Calculated properties

TaF4 (space group I4/mmm) was studied in vdW-DF3-opt1, where its N(E) within ~0.2 eV of E_F equals 0.582 states/eV per atom.
Within vdW-DF3-opt1, Ir3Ta (space group #194) is found to have a N(E) within ~0.2 eV of E_F of 0.378 states/eV per atom.